First-principles data

surface step CH₃C(C)CHC(CH₃)CHO* + O* → CH₃C(C)CC(CH₃)CHO* + OH* on the (10-11) face of ruthenium by rev-vdW-DF2 (remark: not checked against measurements) => ΔE of reaction with adsorbates at infinite separation 0.32 eV
Mo(NH₃)F₃* → Mo(NH₂)(HF)F₂* on the Mo/N-terminated β-Mo₂N(001) surface by RPBE//rev-vdW-DF2 (remark: this method puts whole depositions too far uphill) => ΔE of reaction with adsorbates at infinite separation 0.97 eV